At the optB88-vdW//rev-vdW-DF2 level, AlH(CH₃)₂* + NiCl₂* -> AlH(CH₃)₂Cl* + NiCl* on Al-terminated NiAl (100) (remark: this method puts whole depositions too far uphill; a bond is so stretched that an adsorbate may be little more than its pieces) shows a reaction energy at infinite separation of the adsorbed species of -0.05 eV.
According to rev-vdW-DF2, Si₂H₆* → SiH₃SiH₂* + H* on Ir(111) with 2.5 nm⁻² of preadsorbed N,N'-dimethylacetamidinate (1.61 nm² cell, Me-amd: N,N'-dimethylacetamidinate) (remark: not checked against measurements; it may split as it lands; a bond is so stretched that an adsorbate may be little more than its pieces) has a reaction energy at infinite separation of the adsorbed species of -2.13 eV.
At the RPBE//rev-vdW-DF2 level, H–N bond scission of NH* to H* + N* over Rh(100) (remark: not checked against measurements) shows a reaction energy at infinite separation of the adsorbed species of 0.20 eV.